Computed values

Task: estimate the r²SCAN + Boltzmann transport with a constant mean free path result for Cd2PdSr in Cmcm, #63 (r²SCAN meta-GGA geometry, axes labelled b, c, a from longest to shortest) (remark: not checked against measurements).
Answer: transverse orbital magnetoresistance Δρ/ρ (averaged over three axes, with field times mean free path at 100 T nm) 2.8 %, transverse orbital magnetoresistance Δρ/ρ (averaged over three axes, with field times mean free path at 1000 T nm) 64 %, longitudinal orbital magnetoresistance Δρ/ρ (averaged over three axes, with field times mean free path at 100 T nm) 1.2 % and longitudinal orbital magnetoresistance Δρ/ρ (averaged over three axes, with field times mean free path at 1000 T nm) 20 %

Q: What does r²SCAN + Boltzmann transport with a constant mean free path give for CuNb4Si in P4/mcc, #124 (geometry optimized at the r²SCAN level) (remark: not checked against measurements)?
A: The transverse orbital magnetoresistance Δρ/ρ (averaged over three axes, with field times mean free path at 100 T nm) is 3.6 %, the transverse orbital magnetoresistance Δρ/ρ (averaged over three axes, with field times mean free path at 1000 T nm) is 62 %, the longitudinal orbital magnetoresistance Δρ/ρ (averaged over three axes, with field times mean free path at 100 T nm) is 1.2 % and the longitudinal orbital magnetoresistance Δρ/ρ (averaged over three axes, with field times mean free path at 1000 T nm) is 18 %.

Task: estimate the r²SCAN+SOC + Boltzmann transport with a constant mean free path result for orthorhombic Ni3Sn2 (crystal structure from r2SCAN, cell edges b, a, c in order of increasing length) (remark: not checked against measurements).
Answer: transverse orbital magnetoresistance Δρ/ρ (averaged over three axes, with field times mean free path at 100 T nm) 5.8 %, transverse orbital magnetoresistance Δρ/ρ (averaged over three axes, with field times mean free path at 1000 T nm) 100 %, longitudinal orbital magnetoresistance Δρ/ρ (averaged over three axes, with field times mean free path at 100 T nm) 2.1 % and longitudinal orbital magnetoresistance Δρ/ρ (averaged over three axes, with field times mean free path at 1000 T nm) 30 %

Q: What does PBEsol + Boltzmann transport with a constant mean free path give for LaPtAl in Pnma (r2SCAN structure, axes b < a < c) (remark: not checked against measurements)?
A: The transverse orbital magnetoresistance Δρ/ρ (averaged over three axes, with field times mean free path at 100 T nm) is 3.7 %, the transverse orbital magnetoresistance Δρ/ρ (averaged over three axes, with field times mean free path at 1000 T nm) is 89 %, the longitudinal orbital magnetoresistance Δρ/ρ (averaged over three axes, with field times mean free path at 100 T nm) is 1.9 % and the longitudinal orbital magnetoresistance Δρ/ρ (averaged over three axes, with field times mean free path at 1000 T nm) is 31 %.

Task: estimate the PBEsol + Boltzmann transport with a constant mean free path result for O4Pd2Y in I4_1/a, #88 (geometry optimized at the r²SCAN level) (remark: not checked against measurements).
Answer: transverse orbital magnetoresistance Δρ/ρ (averaged over three axes, with field times mean free path at 100 T nm) 1.4 %, transverse orbital magnetoresistance Δρ/ρ (averaged over three axes, with field times mean free path at 1000 T nm) 38 %, longitudinal orbital magnetoresistance Δρ/ρ (averaged over three axes, with field times mean free path at 100 T nm) 0.80 % and longitudinal orbital magnetoresistance Δρ/ρ (averaged over three axes, with field times mean free path at 1000 T nm) 20 %

Q: What does r²SCAN+SOC + Boltzmann transport with a constant mean free path give for shandite-type Rh3S2Tl2 (geometry optimized at the r²SCAN level) (remark: not checked against measurements)?
A: The transverse orbital magnetoresistance Δρ/ρ (averaged over three axes, with field times mean free path at 100 T nm) is 0.45 %, the transverse orbital magnetoresistance Δρ/ρ (averaged over three axes, with field times mean free path at 1000 T nm) is 16 %, the longitudinal orbital magnetoresistance Δρ/ρ (averaged over three axes, with field times mean free path at 100 T nm) is 0.38 % and the longitudinal orbital magnetoresistance Δρ/ρ (averaged over three axes, with field times mean free path at 1000 T nm) is 12 %.

Task: estimate the LAK + Boltzmann transport with a constant mean free path result for AlB2-type ZrB2 in P6/mmm (r2SCAN structure) (remark: not checked against measurements).
Answer: transverse orbital magnetoresistance Δρ/ρ (averaged over three axes, with field times mean free path at 100 T nm) 1.9 %, transverse orbital magnetoresistance Δρ/ρ (averaged over three axes, with field times mean free path at 1000 T nm) 75 %, longitudinal orbital magnetoresistance Δρ/ρ (averaged over three axes, with field times mean free path at 100 T nm) 1.6 % and longitudinal orbital magnetoresistance Δρ/ρ (averaged over three axes, with field times mean free path at 1000 T nm) 42 %

Task: estimate the r²SCAN + Boltzmann transport with a constant mean free path result for NbO in Pm-3m (r2SCAN structure) (remark: not checked against measurements).
Answer: transverse orbital magnetoresistance Δρ/ρ (averaged over three axes, with field times mean free path at 100 T nm) 1.2 %, transverse orbital magnetoresistance Δρ/ρ (averaged over three axes, with field times mean free path at 1000 T nm) 32 %, longitudinal orbital magnetoresistance Δρ/ρ (averaged over three axes, with field times mean free path at 100 T nm) 0.70 % and longitudinal orbital magnetoresistance Δρ/ρ (averaged over three axes, with field times mean free path at 1000 T nm) 19 %